First-principles data

According to HSE12, Bi1 O3 V1 (Pnma) has a maximum spin magnetic moment on a single atom of 1.668 Bohr magnetons. At the HSE06 level, the O_{F} defect (site 2 of 5) in F7 H1 K2 Ti1 (P2₁/m) (on 1 of 28 sublattice sites) (remark: doubtful: the result may have an error that comes from the set-up or the analysis) shows a maximum spin magnetic moment on a single atom of 0.699 Bohr magnetons. According to HISS, Pt substituting for Ni (next to 6 Cu and 6 Ni) in NiCu3Al2 (P3m1) (25% Pt) (remark: doubtful) has a maximum spin magnetic moment on a single atom of 1.267 Bohr magnetons. According to r2SCAN+rVV10, CsMnVCl6 (P312) has a maximum spin magnetic moment on a single atom of 4.523 Bohr magnetons. According to r2SCAN, Cs2 Fe1 H4 (I4/mmm) has a maximum spin magnetic moment on a single atom of 2.118 Bohr magnetons. According to LDA, the (112̄0) Co1 Fe2 Ni1 surface (R3m) (6.2 Å thin film) has a maximum spin magnetic moment on a single atom of 3.045 Bohr magnetons. At the r2SCAN level, Mg11CrSi12O36 (Imm2) shows a maximum spin magnetic moment on a single atom of 3.307 Bohr magnetons. According to PBEsol, CsMnO6At (P312) (remark: doubtful: the moment doesn't fit the electron count, so bands are partly filled on this k-mesh) has a maximum spin magnetic moment on a single atom of 2.417 Bohr magnetons.